Calculated properties

According to DFT (r2SCAN), an isolated [010] wire in vacuum, 0.47 nm in diameter, of dinickel silicide (Ni<sub>2</sub>Si) in Pnma (6-atom Ni<sub>4</sub>Si<sub>2</sub> repeat unit, axial transport at 300 K) (remark: not checked against measurements) has a Sharvin conductance at a Fermi-level offset of -0.2 eV of 3.91 G₀, a Sharvin conductance at a Fermi-level offset of -0.1 eV of 4.00 G₀, a Sharvin conductance at a Fermi-level offset of +0.1 eV of 4.00 G₀ and a Sharvin conductance at a Fermi-level offset of +0.2 eV of 4.02 G₀.
At the RPBE on rescaled r2SCAN geometries level, a free-standing 0.46 nm diameter [100] nanowire of RhSi in P213 (6 atoms per repeat, as Rh3Si3, 300 K, current along the wire) (remark: not checked against measurements; partly reconstructed from the ideal cut) shows a Sharvin conductance at a Fermi-level offset of -0.2 eV of 2.80 G₀, a Sharvin conductance at a Fermi-level offset of -0.1 eV of 2.98 G₀, a Sharvin conductance at a Fermi-level offset of +0.1 eV of 3.03 G₀ and a Sharvin conductance at a Fermi-level offset of +0.2 eV of 3.86 G₀.
According to DFT (r2SCAN), an isolated [001] wire in vacuum, 0.44 nm in diameter, of molybdenum disilicide (MoSi<sub>2</sub>) in I4/mmm (9-atom Mo<sub>3</sub>Si<sub>6</sub> repeat unit, axial transport at 300 K) (remark: not checked against measurements; partly reconstructed from the ideal cut; magnetic here, unlike the bulk, perhaps spuriously; another spin state competes) has a ballistic Landauer conductance of 1.50 G₀, a Sharvin conductance per unit cross section G<sub>Sh</sub>/A of 0.757 ×10¹⁵ S/m², an area-normalized ballistic conductance relative to bulk of 6.31, a (σ/τ)/(σ/τ)_bulk at equal constant τ of 7.27 and a ratio of majority-spin to total ballistic conductance of 33 %.
According to RPBE on rescaled r2SCAN geometries, a free-standing 0.65 nm diameter [001] nanowire of CuAl2 in I4/mcm (11 atoms per repeat, as Al7Cu4, 300 K, current along the wire) (remark: not checked against measurements; partly reconstructed from the ideal cut) has a Sharvin conductance at a Fermi-level offset of -0.2 eV of 2.81 G₀, a Sharvin conductance at a Fermi-level offset of -0.1 eV of 2.98 G₀, a Sharvin conductance at a Fermi-level offset of +0.1 eV of 2.11 G₀ and a Sharvin conductance at a Fermi-level offset of +0.2 eV of 0.773 G₀.
According to PBEsol on rescaled r2SCAN geometries, an isolated [100] wire in vacuum, 1.06 nm in diameter, of niobium (Nb) in Im-3m (periodic cell of 16 atoms, current parallel to the wire, at 300 K) (remark: not checked against measurements; the k-mesh may miscount a channel; run without spin, though it may be magnetic) has a Sharvin conductance at a Fermi-level offset of -0.2 eV of 11.3 G₀, a Sharvin conductance at a Fermi-level offset of -0.1 eV of 11.1 G₀, a Sharvin conductance at a Fermi-level offset of +0.1 eV of 13.1 G₀ and a Sharvin conductance at a Fermi-level offset of +0.2 eV of 18.0 G₀.
According to DFT (r2SCAN), an isolated [10-10] wire in vacuum, 1.16 nm in diameter, of osmium (Os) in P6<sub>3</sub>/mmc (periodic cell of 36 atoms, current parallel to the wire, at 300 K) (remark: not checked against measurements; magnetic here, unlike the bulk, perhaps spuriously; functionals differ widely on its moments) has a Sharvin conductance at a Fermi-level offset of -0.2 eV of 7.48 G₀, a Sharvin conductance at a Fermi-level offset of -0.1 eV of 6.17 G₀, a Sharvin conductance at a Fermi-level offset of +0.1 eV of 7.74 G₀ and a Sharvin conductance at a Fermi-level offset of +0.2 eV of 7.25 G₀.
At the RPBE on rescaled r2SCAN geometries level, a free-standing 0.59 nm diameter [001] nanowire of IrSi in Pnma (12 atoms per repeat, as Ir6Si6, 300 K, current along the wire) (remark: not checked against measurements; partly reconstructed from the ideal cut; its moments gain little, and may vanish with more k-points) shows a Sharvin conductance at a Fermi-level offset of -0.2 eV of 2.22 G₀, a Sharvin conductance at a Fermi-level offset of -0.1 eV of 2.47 G₀, a Sharvin conductance at a Fermi-level offset of +0.1 eV of 2.01 G₀ and a Sharvin conductance at a Fermi-level offset of +0.2 eV of 1.89 G₀.
According to DFT (r2SCAN), a free-standing 0.57 nm diameter [110] nanowire of IrAl in Pm-3m (8 atoms per repeat, as Al4Ir4, 300 K, current along the wire) (remark: not checked against measurements; gapped, so only thermal carriers conduct and the value is very unsure) has a ballistic Landauer conductance of 0.0537 G₀, a Sharvin conductance per unit cross section G<sub>Sh</sub>/A of 0.0164 ×10¹⁵ S/m², an area-normalized ballistic conductance relative to bulk of 0.0536 and a (σ/τ)/(σ/τ)_bulk at equal constant τ of 0.0125.
At the RPBE on rescaled r2SCAN geometries level, an isolated [2-1-10] wire in vacuum, 0.92 nm in diameter, of tantalum nitride (TaN) in P-6m2 (18-atom Ta<sub>9</sub>N<sub>9</sub> repeat unit, axial transport at 300 K) (remark: not checked against measurements; functionals differ widely on its moments; another spin state competes) shows a Sharvin conductance at a Fermi-level offset of -0.2 eV of 4.77 G₀, a Sharvin conductance at a Fermi-level offset of -0.1 eV of 4.50 G₀, a Sharvin conductance at a Fermi-level offset of +0.1 eV of 4.91 G₀ and a Sharvin conductance at a Fermi-level offset of +0.2 eV of 4.65 G₀.
According to DFT (r2SCAN), an isolated [2-1-10] wire in vacuum, 0.46 nm in diameter, of vanadium disilicide (VSi<sub>2</sub>) in P6<sub>2</sub>22 (6-atom V<sub>2</sub>Si<sub>4</sub> repeat unit, axial transport at 300 K) (remark: not checked against measurements; magnetic here, unlike the bulk, perhaps spuriously; its moments gain little, and may vanish with more k-points; gapped, so only thermal carriers conduct and the value is very unsure) has a ballistic Landauer conductance of 0.000 G₀, a Sharvin conductance per unit cross section G<sub>Sh</sub>/A of 0.000 ×10¹⁵ S/m², an area-normalized ballistic conductance relative to bulk of 0.000 and a (σ/τ)/(σ/τ)_bulk at equal constant τ of 0.000.
According to RPBE on rescaled r2SCAN geometries, an isolated [110] wire in vacuum, 0.94 nm in diameter, of nickel monoaluminide (NiAl) in Pm-3m (24-atom Al<sub>12</sub>Ni<sub>12</sub> repeat unit, axial transport at 300 K) (remark: not checked against measurements) has a ballistic Landauer conductance of 8.57 G₀, a Sharvin conductance per unit cross section G<sub>Sh</sub>/A of 0.921 ×10¹⁵ S/m², an area-normalized ballistic conductance relative to bulk of 0.924 and a (σ/τ)/(σ/τ)_bulk at equal constant τ of 0.704.
At the DFT (r2SCAN) level, an isolated [0001] wire in vacuum, 0.49 nm in diameter, of ruthenium (Ru) in P6<sub>3</sub>/mmc (periodic cell of 6 atoms, current parallel to the wire, at 300 K) (remark: not checked against measurements; magnetic here, unlike the bulk, perhaps spuriously) shows a ballistic Landauer conductance of 3.89 G₀, a Sharvin conductance per unit cross section G<sub>Sh</sub>/A of 1.58 ×10¹⁵ S/m², an area-normalized ballistic conductance relative to bulk of 0.942, a (σ/τ)/(σ/τ)_bulk at equal constant τ of 0.718 and a ratio of majority-spin to total ballistic conductance of 38 %.